* amorphous In-Ga-Zn oxide (In:Ga:Zn = 1:1:4), Zn atom (bonded to 5 O; 3.81 Å from the defect) at an O vacancy holding two H (charge 0; as two H on metals; the missing O was bonded to 1 Ga and 2 Zn; nearest metals Zn at 1.8 Å, Zn at 1.9 Å, Ga at 2.4 Å, Zn at 3.3 Å and Ga at 3.3 Å): DFT-r2SCAN (remark: such values missed their lab check; a learned potential made the glass; the sign means little, as η is near 1) quadrupole coupling C_Q of ⁶⁷Zn -16.1 MHz, field-gradient asymmetry η 0.99
* amorphous InGaZnO4 generated with a cooling rate of 3 K/ps, O atom (bonded to 2 In, 1 Ga and 1 Zn; 2.87 Å from the defect) at an O vacancy holding two H (charge 0; as two H on metals; the missing O was bonded to 2 In and 1 Ga; nearest metals Ga at 1.9 Å, In at 2.0 Å, In at 2.5 Å, Zn at 3.1 Å and Ga at 3.4 Å): HSE06 on r2SCAN geometries (remark: such values missed their lab check; a learned potential made the glass; the sign means little, as η is near 1) quadrupole coupling C_Q of ¹⁷O 2.50 MHz
* polar Pca2₁ phase of ZrO2 with 6.25 cat.% Ge, (111)-oriented film at -1% epitaxial strain, biaxial, one Zr30Ge2O64 special quasirandom structure, uniform switching in which polar layers become spacers and vice versa: HSE06 on r2SCAN+rVV10 geometries (remark: not checked against measurements) switching barrier 13.1 meV per formula unit
* Co(CO)4* → Co(CO)3* + CO* on Co(0001): harmonic transition-state theory on optB88-vdW//rev-vdW-DF2 (remark: the same calculation in rev-vdW-DF2 missed its lab check on barriers; a ligand is bound by another atom than usual; it probably has a faster way to split; further bonds break past the saddle) log10 of the forward rate constant in s⁻¹ (200 °C) 11.0, log10 of the forward rate constant in s⁻¹ (300 °C) 11.4, log10 of the forward rate constant in s⁻¹ (400 °C) 11.7, log10 of the backward rate constant in s⁻¹ (300 °C, per site at unit coverages) 8.8